Simulation summary

Ru(0001), with a quarter layer of O in hcp hollows (2×2), C atom (in C2H6ClSi; bonded to 3 H and Si; one of 2 alike) of reacted SiMe2Cl2 (split into C2H6ClSi (on O and Ru) and Cl (on Ru)), coverage 0.99 per nm² | r²SCAN ΔSCF on r²SCAN+rVV10 geometries (remark: its lab check passed, but had no case like this; other products may be lower; the hole is probably overscreened in this small cell) | core-level C 1s binding energy (from the Fermi level, calibrated to one measured line) 284.44 eV
Ni(111) with adsorbed NO | rev-vdW-DF2 | zero-point energy change on adsorption 0.07 eV | net Bader charge on the adsorbate -0.53 e | work function change on adsorption (one adsorbate per 0.85 nm²) 0.22 eV | highest harmonic wavenumber of the adsorbate 1482 cm-1
interface between Si4O5N2 and Si(001), Si dangling bond (backed by three Si, a model of the Pb1 centre) with N in place of the Si near the interface, z = 1.1 Å into Si, with z = 0 at interface 2 | HSE06 (remark: one site in one model; not checked against measurements) | passivation reaction energy (negative if exothermic) exchanging atoms with N2 molecules and Si (Fermi level at mid-gap of Si) -1.54 eV
gaseous ZnCl2 in the saturated vapor over solid ZnCl2, framework structure, space group Pna21, 4 formula units per primitive cell | rev-vdW-DF2 (remark: this method missed its lab check on differences between like compounds; melting and decomposition are ignored; this functional's sublimation energies depend on the pseudopotentials) | mole fraction (at the temperature where the vapor pressure is 1 Torr) 1
N2 on an unpassivated Ge(100) wafer surface, p(2×2) with buckled dimers, coverage 0.78 × 10¹⁴ cm⁻², molecular state | r²SCAN+rVV10 | net Bader charge on the adsorbate -0.02 e | vacuum level shift on adsorption -0.07 eV
the gas-phase dissociation PO2H⁺ → PO2⁺ + H | ωB97M-V//ωB97X-D3(BJ) (remark: not checked against measurements) | dissociation energy at 0 K 1.91 eV
bare amorphous InGaZnO4, C atom (in C5HF6O2; bonded to O and 2 C; one of 2 alike) of reacted hexafluoroacetylacetone (enol) (split into C5HF6O2 (on In and Zn) and H (on O)), coverage 0.86 per nm² | r²SCAN on r²SCAN+rVV10 geometries (remark: one small patch, and a learned potential made the glass; other products may be lower) | Bader charge of C (ground state) 0.90 e | range of the initial-state C 1s shifts over the like atoms (highest less lowest) 0.05 eV
borophosphosilicate glass with three B and two P to 14 Si (modelled as Si28B6P4O75), reaction Si-O + HF → Si-F + H-O of one molecule with one Si-O bond, at one 1.6 Å bond picked for a low transition state, with the attacked Si bonded to 4 O, and the leaving O to 2 Si at an angle of 138° to the bond, with the molecule beside it, before it reacts | r²SCAN+rVV10 (remark: the glass is a bond-switching model) | Bader charge of the attacked Si 3.26 e | Bader charge of the leaving O -1.63 e | Bader charge of the molecule's F -0.80 e | Bader charge of the transferred H 0.75 e
Si0.5Ge0.5(100)(2×1) with one F per dimer atom, etch step F2(g) → F (on a further Ge) + F (on the site's own Ge), with none of the surface's bonds parted (the first reaction of F2 near the Ge-Si dimer bond of (*Ge)2(*SiF)GeF), lateral cell area of 1.22 nm² | r²SCAN+rVV10 (remark: not checked against measurements; one random arrangement of the alloy) | adsorption energy before reaction (negative if bound) -0.22 eV
methylated amorphous SiO2 (a model of SiOCH), with 2.8 Si-CH3 and 1.4 OH per nm², reaction OH* + BuPO3H2 → O2P(OH)Bu* + H2O (BuPO3H2 = butylphosphonic acid), 1.45 nm² cell | ωB97M-V//r²SCAN+rVV10 (remark: not checked against measurements; one patch of a glass that a learned potential made; the slab may have a lower form) | reaction energy (from the separated reactants to the adsorbed products) -0.88 eV | reaction energy (from the separated reactants to the separated products) -0.37 eV | reaction energy (from the separated reactants to the separated products, with the surface annealed) -0.53 eV | desorption energy of the gaseous product 0.50 eV
hydroxylated HfO2 (monoclinic) (-111), 2.3 terminal + 2.3 bridging OH/nm^2, reaction O-H* + SiMe3(OMe) → O-SiMe3* + MeOH (first ligand exchange), 1.31 nm² slab cell | r²SCAN+rVV10 | length of the new Si-O bond in the product 1.63 Å
YAl3N4 in Cm, Si on Al's site, an ordered alloy, on the 2a site with 4 N neighbours at a mean 1.96 Å, with the pure elements as reservoirs | rev-vdW-DF2 with HSE06 band edges (remark: not checked against measurements) | formation energy with Fermi level in mid gap 0.53 eV | most stable charge with Fermi level in mid gap 1 e